Within DFT (r2SCAN), Nb3C2As (P63/mmc) is found to have a colour CIELAB (L*) of 84, a colour CIELAB (a*) of -2, a colour CIELAB (b*) of 8 and a colour CIELAB (C*) of 8.